Q: What does PBE+D3(BJ) give for trigonal SiC (silicon carbide) (space group P3m1) (remark: doubtful: it includes the strain energy of another functional's geometry)?
A: The total-energy difference E − E_P63mc is 1.04 meV atom⁻¹.

Q: What does SevenNet-0 (machine-learned potential) give for monoclinic Cs2O6IBr (space group Cm) (remark: without LO-TO splitting)?
A: The highest Γ-point phonon frequency is 772 cm-1.

Q: What does DFT-PBEsol give for hexagonal TaSiC2 (space group P63mc) (-1.5% axial strain in the [1-100] direction)?
A: The V/N is 12 Å³ per atom.

Q: What does DFT-PBE give for monoclinic intermetallic Fe7Ni (space group C2/m) ((001) biaxial strain, ε∥ = +2%, ε⊥ = 0)?
A: The net magnetization is 2.2 μB per atom.

Task: estimate the MACE-MPA-0 (machine-learned potential) result for trigonal magnesium mercury sulfide (Mg2HgS3) (space group P3m1).
Answer: C44 15.90 GPa

Q: What does MACE-MPA-0 (machine-learned potential) give for trigonal intermetallic NiCuAl (space group P3m1)?
A: The C44 is 50.79 GPa.

Q: What does DFT (LDA) give for CaMnBi2 (space group P4/nmm) (remark: not the ground state)?
A: The computed energy gap is 0.0 eV.
Experiment gives it a band gap of 0 eV (a metal, no gap).

Q: What does PBE+D3(BJ) give for orthorhombic Na4Au2CTe (space group Amm2) (in the unit cell of Na4Au2CSe) (remark: doubtful)?
A: The density of states within about 0.2 eV of the Fermi energy is 0.053 states/eV per atom.